{"formula": "Ruddlesden-Popper Ba2SnO4", "sg": "I4/mmm", "case": "+0.5% uniaxial strain along [001]", "xc": "HSE06", "computed lowest direct band-gap energy E_dir [eV]": 4.756, "E_strained − E_unstrained [meV per atom]": 0.185, "uniaxial stress (+ tensile, − compressive) [GPa]": 0.758}
{"formula": "Ca2AgCuS4", "sg": "#12", "xc": "HSE06", "computed lowest direct band-gap energy E_dir [eV]": 1.126, "Voigt–Reuss–Hill shear modulus [GPa]": 25.71, "VRH Young's modulus [GPa]": 66.53, "VRH Poisson's ratio": 0.294, "longitudinal sound speed in the polycrystalline material [km s⁻¹]": 4.867, "speed of sound (shear waves, polycrystal) [km s⁻¹]": 2.630}